{"formula": "beta-gallium oxide", "case": "(Si_Ga + Oᵢ) complex, q = -1, 4-coordinate Ga site, point group C1", "xc": "r2SCAN", "remark": "the structure may be metastable in r2SCAN", "mean distance from Si to 4 O neighbours (for the defect's Si) [Å]": 1.719, "bond length O-Si (the shortest at the defect) [Å]": 1.696, "net spin moment [μB]": 0}
{"formula": "bixbyite In2O3", "sg": "Ia-3", "case": "Ga on In's site next to Si on In's site, charge +1, C1 symmetry", "xc": "r2SCAN", "mean distance from Si to 4 O neighbours (for the defect's Si) [Å]": 1.690, "net spin moment [μB]": 0}
{"formula": "ordered Hf₀.₅Zr₀.₅O₂", "sg": "Pc, #7", "case": "(Sc_Hf + Si_Hf) complex, polar orthorhombic polymorph, Hf/Zr ordered in alternate (001) layers, net charge -1, local symmetry C1", "xc": "HSE06 at r2SCAN's lattice", "remark": "the structure may be metastable in r2SCAN", "mean distance from Si to 4 O neighbours (for the defect's Si) [Å]": 1.666}